First-principles data

At the r2SCAN on r2SCAN+rVV10 geometries level, a Cl atom (bonded to Cu of the surface) of reacted SiHCl3 (split into Cl2HSi (on Cu and O) and Cl (on Cu)) on pristine Cu₂O (111) facet (coverage = 0.81/nm2) (remark: another termination may be more stable; the surface is metastable, as it has a lower form; includes a rearrangement of the slab; other products may be lower) shows a ground-state Bader charge of Cl of -0.58 e, a q_Bader(Cl) with the core hole (hole charge included) of 0.04 e and a Bader electrons gained by the adsorbate upon core-hole creation (overestimates the charge transfer) of 0.33. According to r2SCAN on r2SCAN+rVV10 geometries, a Cl atom (in Cl3Zr; bonded to Zr; one of 3 alike) of reacted ZrCl4 (split into Cl3Zr (on O) and Cl (with no bond to the surface)) on Si(111), with one OH on each top Si atom (coverage 0.87 per nm²) (remark: an idealized termination; other products may be lower) has a ground-state Bader charge of Cl of -0.57 e, a q_Bader(Cl) with the core hole (hole charge included) of 0.10 e and a Bader electrons gained by the adsorbate upon core-hole creation (overestimates the charge transfer) of 0.19. At the r2SCAN on r2SCAN+rVV10 geometries level, a Cl atom (bonded to 3 Mo of the surface; one of 4 alike) of reacted GeCl4 (split into Ge (on Mo) and 4 × Cl (on Mo)) on clean Mo(110) surface (coverage = 0.89/nm2) (remark: other products may be lower) shows a ground-state Bader charge of Cl of -0.64 e, a q_Bader(Cl) with the core hole (hole charge included) of -0.11 e, a Bader electrons gained by the adsorbate upon core-hole creation (overestimates the charge transfer) of 0.53 and an initial-state ΔBE(Cl 2p3/2) range across like atoms (max − min) of 0.16 eV. At the r2SCAN on r2SCAN+rVV10 geometries level, a Cl atom (bonded to 2 Ga of the surface; one of 2 alike) of reacted SiCl4 (split into Cl2Si (on O) and 2 × Cl (on Ga)) on clean (010) surface of β-Ga₂O₃ (coverage = 0.73/nm2) (remark: the surface is metastable, as it has a lower form; other products may be lower) shows a ground-state Bader charge of Cl of -0.54 e, a q_Bader(Cl) with the core hole (hole charge included) of 0.09 e and a Bader electrons gained by the adsorbate upon core-hole creation (overestimates the charge transfer) of 0.33. According to r2SCAN on r2SCAN+rVV10 geometries, a Cl atom (bonded to Ge of the surface) of reacted ClF3 (split into Cl (on Ge) and 3 × F (on Si)) on bare Si0.5Ge0.5(100), with buckled dimers (p(2×2)) (coverage 0.82 per nm²) (remark: one random arrangement of the alloy; other products may be lower) has a ground-state Bader charge of Cl of -0.53 e, a q_Bader(Cl) with the core hole (hole charge included) of 0.10 e and a Bader electrons gained by the adsorbate upon core-hole creation (overestimates the charge transfer) of 0.36. According to r²SCAN, an added chlorine atom in amorphous W₂C (one periodic cell, energetically preferred site, d(W) = 2.38, 2.44, 2.47, 2.82, 3.04, 3.04 Å) (remark: a most stable site has a host atom moved to another place, and a lower one may have been missed; a learned potential made the glass) has a Bader atomic charge q(Cl) of -0.69 e, a rough estimate of the partial volume of chlorine of 17.1 Å³ and a largest single-atom displacement in the host matrix (species: W) of 2.31 angstrom. At the r2SCAN on r2SCAN+rVV10 geometries level, a Cl atom (in ClTi; bonded to Ti) of the adsorbed product of the step O-H* + (O)2TiCl2* → (O)3TiCl* + HCl (earlier: TiCl4 binds at O-H and loses Cl as HCl, then the grafted group loses Cl as HCl to another O-H) on hydroxylated α-Al2O3(0001), with 15.3 bridging OH per nm² (coverage 0.73 per nm²) (remark: the product may have lower forms) shows a ground-state Bader charge of Cl of -0.68 e, a q_Bader(Cl) with the core hole (hole charge included) of 0.08 e and a Bader electrons gained by the adsorbate upon core-hole creation (overestimates the charge transfer) of 0.31. At the r2SCAN on r2SCAN+rVV10 geometries level, a Cl atom (in Cl4Si2; bonded to Si; one of 4 alike) of the adsorbed product of the step N-Si(SiCl3)Cl2* + H → N-Si(SiCl3)Cl* + HCl (earlier: Si2Cl6 binds at N-H and loses Cl as HCl; SiCl3 = trichlorosilyl) on β-Si₃N₄(0001) surface with 6.0 NH₂ and 6.0 NH groups per nm² (coverage = 0.67/nm2) (remark: the product may have lower forms) shows a ground-state Bader charge of Cl of -0.74 e, a q_Bader(Cl) with the core hole (hole charge included) of 0.01 e, a Bader electrons gained by the adsorbate upon core-hole creation (overestimates the charge transfer) of 0.18 and an initial-state ΔBE(Cl 2p3/2) range across like atoms (max − min) of 0.33 eV.